{"compound": "Ag2HfTi", "space_group": "No. 99", "method": "SOGGA", "mean density of states in a window of roughly ±0.4 eV centred on EF [states/eV per atom]": 0.558}
{"compound": "Au6In", "space_group": "No. 123", "system": "Pb-for-In substitution (Pb_In), on 1 of 4 sublattice sites", "method": "r2SCAN+SOC", "mean density of states in a window of roughly ±0.4 eV centred on EF [states/eV per atom]": 0.305}
{"compound": "Au5MgPd2", "space_group": "No. 55", "system": "Ag-for-Pd substitution (Ag_Pd), on 1 of 8 sublattice sites", "method": "MS-B86bl", "mean density of states in a window of roughly ±0.4 eV centred on EF [states/eV per atom]": 0.279}
{"compound": "Al3AuZr2", "space_group": "No. 166", "method": "HSE", "mean density of states in a window of roughly ±0.4 eV centred on EF [states/eV per atom]": 0.530}
{"compound": "Ir2NiO6", "space_group": "No. 136", "method": "HISS", "mean density of states in a window of roughly ±0.4 eV centred on EF [states/eV per atom]": 0.173, "spin polarization near EF [%]": 76.54, "largest on-site spin moment [μB]": 1.693}
{"compound": "CoPdNi10", "space_group": "Imm2", "system": "neutral Pd-on-Ni antisite (site 2 of 7), 36-atom cell", "method": "GGA-PBEsol", "mean density of states in a window of roughly ±0.4 eV centred on EF [states/eV per atom]": 1.491, "spin polarization near EF [%]": -67.94, "total magnetization of the cell [μB]": 24.95, "largest on-site spin moment [μB]": 1.802}
{"compound": "La8Bi3Te4Se", "space_group": "R-3m", "system": "I substituting for Te (site 2 of 2), 1 in 8", "method": "r2SCAN+SOC", "mean density of states in a window of roughly ±0.4 eV centred on EF [states/eV per atom]": 0.572}
{"compound": "MgZrRh", "space_group": "P4/nmm", "method": "r2SCAN+SOC", "mean density of states in a window of roughly ±0.4 eV centred on EF [states/eV per atom]": 0.576}
{"compound": "Ag6Ba2Sr", "space_group": "No. 191", "system": "Pb-for-Ag substitution (Pb_Ag), doped with 16.7% lead", "method": "r²SCAN", "mean density of states in a window of roughly ±0.4 eV centred on EF [states/eV per atom]": 0.549}
{"compound": "MoN4Sc3", "space_group": "No. 13", "method": "HSE", "mean density of states in a window of roughly ±0.4 eV centred on EF [states/eV per atom]": 0.123}
{"compound": "SrCa2Mg9", "space_group": "R-3m", "method": "HSE", "mean density of states in a window of roughly ±0.4 eV centred on EF [states/eV per atom]": 0.508}
{"compound": "CN3Ti6V2", "space_group": "No. 8", "system": "Sn-for-Ti substitution (Sn_Ti) (site 1 of 6), on 1 of 18 sublattice sites", "method": "GGA-PBEsol", "mean density of states in a window of roughly ±0.4 eV centred on EF [states/eV per atom]": 0.631}